First-principles data

α-cristobalite SiO$_2$(101) surface with 4.9 single silanol groups per nm², band of the antisymmetric Si-O stretch of O bonded to two Si (one mode per cell) at the reacting site after the step O-H* + Si(nPr)Cl3 → O-SiCl3* + C3H8, supercell cross-section 1.6 nm² by PBEsol (remark: the product may have lower forms) => mean length of the bonds involved in the stretch 1.621 Å
clean 2×1-reconstructed Ge(001) surface, band of the Si-H stretch of SiH3 bonded to Si (the higher in wavenumber of 2 such; one mode per cell) at the reacting site after the step Si2H6(g) → Si2H5* + H* (at neighbouring atoms of two dimers in one row (bare Ge and bare Ge)), supercell cross-section 2.6 nm² by r2SCAN+rVV10 (remark: the product may have lower forms) => mean length of the bonds involved in the stretch 1.486 Å, Cartesian interatomic force constant along the bond 16.4 eV/Å²
β-Si3N4(0001) with 6.0 NH2 and 6.0 NH per nm², band of the symmetric N-H stretch of weakly hydrogen-bonded NH2 bonded to Si (3 modes per cell) at the reacting site before the step N-H* + Si(nPr)Cl3 → N-Si(nPr)Cl2* + HCl, 1.5 nm² cell by rev-vdW-DF2 => mean length of the bonds involved in the stretch 1.021 Å
surface-hydroxylated α-Al$_2$O$_3$(0001) with bridge-bonded OH at an areal density of 15.3 nm⁻², band of the O-H stretch of hydrogen-bonded OH bonded to two Al (one mode per cell) at the reacting site after the step O-H* + SiMe2(NMe2)2 → O-SiMe2(NMe2)* + HNMe2, supercell cross-section 1.4 nm² by r2SCAN+rVV10 (remark: the product may have lower forms) => mean length of the bonds involved in the stretch 0.990 Å, Cartesian interatomic force constant along the bond 34.5 eV/Å², d$_{HB}$(H···N) 1.68 Å
hydroxylated MgO(111), with 13.1 bridging OH per nm², band of the antisymmetric C-H stretch of CH3 bonded to Si (6 modes per cell) at the reacting site after the step O-H* + SiMe3(NMe2) → O-SiMe3* + HNMe2, supercell cross-section 0.9 nm² by r2SCAN+rVV10 (remark: the product may have lower forms) => mean length of the bonds involved in the stretch 1.096 Å, Cartesian interatomic force constant along the bond 29.6 eV/Å²
clean Si0.25Ge0.75(001)-2×1, band of the antisymmetric Si-H stretch of SiH3 bonded to Si (one mode per cell) at the reacting site after the step Si2H6(g) → Si2H5* + H* (at the two atoms of one dimer (bare Si and bare Si)), supercell cross-section 2.5 nm² by r2SCAN+rVV10 (remark: the product may have lower forms) => mean length of the bonds involved in the stretch 1.484 Å, Cartesian interatomic force constant along the bond 16.8 eV/Å²
Si(100)-(2×1), with one NH2 and one H on each dimer, and every NH2 on the same side of the row, band of the symmetric N-H stretch of NH2 bonded to Si (2 modes per cell) at the reacting site after the step N-H* + HfCl4 → N-HfCl3* + HCl, 1.2 nm² cell by rev-vdW-DF2 (remark: the product may have lower forms) => mean length of the bonds involved in the stretch 1.023 Å
hydroxylated monoclinic HfO2(-111), with 2.3 terminal OH and 2.3 bridging OH per nm², band of the symmetric C-H stretch of CH2 bonded to C and Zn (one mode per cell) at the reacting site after the step O-H* + ZnEt2 → O-ZnEt* + C2H6, 1.3 nm² cell by rev-vdW-DF2 (remark: the product may have lower forms) => mean length of the bonds involved in the stretch 1.104 Å
AlN(10-10), with one NH2 on each top Al and one H on each top N, band of the symmetric N-H stretch of weakly hydrogen-bonded NH2 bonded to Al (2 modes per cell) at the reacting site before the step N-H* + SiMe3(NMe2) → N-SiMe3* + HNMe2, 0.9 nm² cell by rev-vdW-DF2 => mean length of the bonds involved in the stretch 1.025 Å
adsorbate-free Cu(111), band of the C-H stretch of CH bonded to two C (4 modes per cell) at the reacting site after the step aniline → NHPh* + H* (aniline dissociates at a bond to H), supercell cross-section 0.9 nm² by r2SCAN+rVV10 (remark: the product may have lower forms) => mean length of the bonds involved in the stretch 1.086 Å, Cartesian interatomic force constant along the bond 32.1 eV/Å²
hydroxylated hexagonal La$_2$O$_3$(0001) surface with 10.0 OH/nm², band of the O-H stretch of hydrogen-bonded OH bonded to two La (one mode per cell), supercell cross-section 1.2 nm² by rev-vdW-DF2 (remark: one of several forms of this termination) => mean length of the bonds involved in the stretch 0.980 Å